DFT results

| compound | space group | case | theory | result |
|---|---|---|---|---|
| simple cubic polonium | - | (001) slab, 9.9 Å film | DFT-r2SCAN | average nearest-neighbor distance 3.189 Å; extent of the slab's atomic coordinates along the surface normal 6.378 Å; closest atom–atom distance 3.189 Å |
| orthorhombic TiZr2HfN2 | #38 | (010) slab, 7.6 Å film | DFT-PBEsol | average nearest-neighbor distance 2.148 Å; extent of the slab's atomic coordinates along the surface normal 6.569 Å; closest atom–atom distance 2.100 Å |
| AlZnIr2 | - | (110) slab, about 13 Å thick, with Sc for the outermost Ir | DFT-PBEsol | average nearest-neighbor distance 2.564 Å; thickness d from the bottommost to the topmost atom 11.91 Å; distance from a substituted site to the nearest host atom in the film 2.687 Å |
| Al2NiIr2Ru3 | - | (110) slab, about 8 Å thick (on the ordered crystal's own axes), with Ti for the outermost Al | DFT-PBEsol | average nearest-neighbor distance 2.519 Å; thickness d from the bottommost to the topmost atom 6.316 Å; distance from a substituted site to the nearest host atom in the film 2.502 Å |
| orthorhombic WNbB | #63 | (001) slab, 7.9 Å film | DFT-r2SCAN | average nearest-neighbor distance 2.215 Å; extent of the slab's atomic coordinates along the surface normal 6.251 Å; closest atom–atom distance 1.769 Å |
| monoclinic thallium(I) metaphosphate | #14 | (001) slab, 6.0 Å film | DFT-HSE06 | average nearest-neighbor distance 1.759 Å; extent of the slab's atomic coordinates along the surface normal 4.107 Å; closest atom–atom distance 1.476 Å |
| tetragonal Hg5SeTe4 | #82 | (100) slab, 5.1 Å film | DFT-r2SCAN | average nearest-neighbor distance 2.597 Å; extent of the slab's atomic coordinates along the surface normal 4.476 Å; closest atom–atom distance 2.478 Å |
| Ag3Mg | - | (0001) slab, about 7 Å thick, with Zn for the outermost Ag | DFT-PBEsol | average nearest-neighbor distance 2.805 Å; thickness d from the bottommost to the topmost atom 4.756 Å; distance from a substituted site to the nearest host atom in the film 2.827 Å |
| monoclinic Ga4In2Te3Se3 | #8 | two-dimensional crystal, 1 layer | r²SCAN+D3(BJ) | average nearest-neighbor distance 2.551 Å; thickness d from the bottommost to the topmost atom 5.466 Å; a 4.001 Å; unit-cell parameter b 23.24 Å |
| trigonal Sn3Pb3S2Se4 | #164 | (10-10) slab, 3.6 Å film | DFT-r2SCAN | average nearest-neighbor distance 2.665 Å; extent of the slab's atomic coordinates along the surface normal 4.459 Å; closest atom–atom distance 2.527 Å |
| trigonal Sn6CuAu5 | #162 | (10-10) slab, 19.3 Å film | DFT-r2SCAN | average nearest-neighbor distance 2.737 Å; extent of the slab's atomic coordinates along the surface normal 17.18 Å; closest atom–atom distance 2.685 Å |
| tetragonal SnPb4S5 | #87 | (110) slab, 6.6 Å film | DFT-HSE06 | average nearest-neighbor distance 2.716 Å; extent of the slab's atomic coordinates along the surface normal 4.921 Å; closest atom–atom distance 2.694 Å |
| AlCu2Mn Heusler alloy | #225 | (110) slab, 6.2 Å film | DFT-PBEsol | average nearest-neighbor distance 2.514 Å; extent of the slab's atomic coordinates along the surface normal 4.168 Å; closest atom–atom distance 2.501 Å |
| rhombohedral silver aluminium diselenide | #166 | (10-10) slab, 6.4 Å film | DFT-r2SCAN | average nearest-neighbor distance 2.432 Å; extent of the slab's atomic coordinates along the surface normal 6.025 Å; closest atom–atom distance 2.308 Å |
| tetragonal TaTiScO6 | #102 | (100) slab, 9.4 Å film | DFT-r2SCAN | average nearest-neighbor distance 1.906 Å; extent of the slab's atomic coordinates along the surface normal 9.180 Å; closest atom–atom distance 1.762 Å |
| orthorhombic Ag2RaSiSe4 | #23 | (001) slab, 4.2 Å film | DFT-r2SCAN | average nearest-neighbor distance 2.511 Å; extent of the slab's atomic coordinates along the surface normal 2.818 Å; closest atom–atom distance 2.314 Å |
| tetragonal ZnCrTi2 | #123 | (110) slab, 10.8 Å film | DFT-r2SCAN | average nearest-neighbor distance 2.562 Å; extent of the slab's atomic coordinates along the surface normal 8.644 Å; closest atom–atom distance 2.458 Å |
| Au2Ga2Sb | P63/mmc | (0001) surface, 12.8 Å film | DFT-r2SCAN | average nearest-neighbor distance 2.664 Å; extent of the slab's atomic coordinates along the surface normal 11.24 Å; closest atom–atom distance 2.607 Å |
| trigonal AgScTe2 | #164 | (11-20) slab, 10.4 Å film | DFT-HSE06 | average nearest-neighbor distance 2.833 Å; extent of the slab's atomic coordinates along the surface normal 9.054 Å; closest atom–atom distance 2.771 Å |
| trigonal Ga2Zn2MgBa | #164 | (11-20) slab, 6.6 Å film | DFT-r2SCAN | average nearest-neighbor distance 2.714 Å; extent of the slab's atomic coordinates along the surface normal 4.828 Å; closest atom–atom distance 2.489 Å |
| tetragonal Au5Hf3 | #123 | (110) slab, 7.4 Å film | DFT-r2SCAN | average nearest-neighbor distance 2.834 Å; extent of the slab's atomic coordinates along the surface normal 5.168 Å; closest atom–atom distance 2.773 Å |
| tetragonal Pb5S4Se | #87 | (100) slab, 9.4 Å film | DFT-r2SCAN | average nearest-neighbor distance 2.766 Å; extent of the slab's atomic coordinates along the surface normal 8.319 Å; closest atom–atom distance 2.702 Å |
| TaSiP | - | (100) slab, about 8 Å thick (on the ordered crystal's own axes), with Nb for the outermost Ta | DFT-PBEsol | average nearest-neighbor distance 2.492 Å; thickness d from the bottommost to the topmost atom 6.973 Å; distance from a substituted site to the nearest host atom in the film 2.494 Å |
| cubic SnAgPd2 | #225 | (110) slab, 6.8 Å film | DFT-r2SCAN | average nearest-neighbor distance 2.739 Å; extent of the slab's atomic coordinates along the surface normal 4.776 Å; closest atom–atom distance 2.685 Å |